Calculations on Ba2NiPt4Sb3 in P-4m2, tetragonal with r2SCAN yield a maximum integrated spin magnetization within an atomic sphere of 1.01 μB.
Calculations on NaAc3Mn2O9 in P-3m1 with r²SCAN+U yield a maximum integrated spin magnetization within an atomic sphere of 2.50 μB.
With r2SCAN, we obtain for CeRhSn in P-62m, hexagonal a maximum integrated spin magnetization within an atomic sphere of 0.74 μB.
Calculations on CeCm3N4 in Cmmm, orthorhombic with r2SCAN yield a maximum integrated spin magnetization within an atomic sphere of 6.50 μB.
Calculations on YTi2Ga2 in I4/mmm, tetragonal with r2SCAN yield a maximum integrated spin magnetization within an atomic sphere of 0.86 μB.
With r²SCAN+rVV10, we obtain for La2MnSnSe5 in Cmc2_1, orthorhombic a maximum integrated spin magnetization within an atomic sphere of 4.09 μB and a stabilization energy of the best altermagnetic state over the best competing magnetic state of -50 meV per magnetic atom.
With r2SCAN, we obtain for RbGdO2 in R-3m, rhombohedral a maximum integrated spin magnetization within an atomic sphere of 6.87 μB.
Calculations on CaCoAgGe in P4/nmm with r2SCAN yield a maximum integrated spin magnetization within an atomic sphere of 0.31 μB.
With r2SCAN, we obtain for MnFePd4 in Cmmm, orthorhombic a maximum integrated spin magnetization within an atomic sphere of 4.03 μB.
Calculations on K2RuCl4F2 in C2/m, monoclinic with r2SCAN yield a maximum integrated spin magnetization within an atomic sphere of 1.13 μB.
Calculations on Cr2VS4 in C2/m, monoclinic with r2SCAN yield a maximum integrated spin magnetization within an atomic sphere of 2.61 μB.
With r2SCAN, we obtain for URu2Al10 in Cmcm, orthorhombic a maximum integrated spin magnetization within an atomic sphere of 2.44 μB.
Calculations on K3Ba2RuO6 in C2/m, monoclinic with r2SCAN yield a maximum integrated spin magnetization within an atomic sphere of 1.65 μB.
Calculations on MnIrGe in P-62m with r2SCAN yield a maximum integrated spin magnetization within an atomic sphere of 3.86 μB.
Calculations on SrFeCmRuO6 in Pc, monoclinic with r²SCAN+U yield a maximum integrated spin magnetization within an atomic sphere of 6.38 μB and a stabilization energy of the best altermagnetic state over the best competing magnetic state of -25 meV per magnetic atom.
With r2SCAN, we obtain for Rb2Gd4Cu4S9 in C2/m, monoclinic a maximum integrated spin magnetization within an atomic sphere of 6.95 μB.
With r2SCAN, we obtain for TiPd5Al4 in P4/mmm a maximum integrated spin magnetization within an atomic sphere of 0.76 μB.
With r2SCAN, we obtain for YSc5In6 in Immm, orthorhombic a maximum integrated spin magnetization within an atomic sphere of 0.41 μB.
Calculations on PdInIrO6 in P-31c with r2SCAN yield a maximum integrated spin magnetization within an atomic sphere of 0.76 μB.
Calculations on Li2UGeSe4 in P2/m, monoclinic with r2SCAN yield a maximum integrated spin magnetization within an atomic sphere of 2.00 μB.
With r2SCAN, we obtain for Ir2CrGe in I4/mmm a maximum integrated spin magnetization within an atomic sphere of 2.67 μB.
With r2SCAN, we obtain for Hf3Co2Zn in P4/mmm, tetragonal a maximum integrated spin magnetization within an atomic sphere of 1.49 μB.
With r²SCAN+U, we obtain for Na2Cu2Si4O11·2H2O in P-1, triclinic a maximum integrated spin magnetization within an atomic sphere of 0.74 μB.
With r2SCAN, we obtain for BaCuIrO6 in C2, monoclinic a maximum integrated spin magnetization within an atomic sphere of 0.56 μB.